First-principles data

Crystal & System & Theory & Remark & Result \\
\hline
a-TiO2 (4.1 OH/nm²) & reaction O-H* + HfCl4 → O-HfCl3* + HCl at a full inhibitor layer of acetic acid (bound by AcOH + OH* → C2H3O2* + H2O; 4.1 per nm²), less one molecule per cell,, 1.46 nm² cell, gas at 10 Pa & transition-state theory on ωB97M-V//r2SCAN+rVV10 & not checked against measurements; one patch of a glass that a learned potential made; with estimated vibrations & base-10 logarithm of the per-site net rate in s⁻¹ at 150 °C, assuming no competing reactions 4.1; base-10 logarithm of the per-site net rate in s⁻¹ at 250 °C, assuming no competing reactions 4.1; base-10 logarithm of the per-site net rate in s⁻¹ at 350 °C, assuming no competing reactions 3.9 \\
Zn-Ti co-doped wurtzite GaN with 16.7% Zn and 16.7% Ti on the cation sites & (0001) film at -2% biaxial strain, one quasi-random Ga32Zn8Ti8N48 cell & r2SCAN+rVV10 & - & average Z*_Born(Ga) for directions perpendicular to c 2.72 e; average cc component of the Born effective charge tensor of Ga 2.86 e; average Z*_Born(Zn) for directions perpendicular to c 1.87 e; average cc component of the Born effective charge tensor of Zn 2.06 e; average Z*_Born(Ti) for directions perpendicular to c 3.63 e; average cc component of the Born effective charge tensor of Ti 3.83 e \\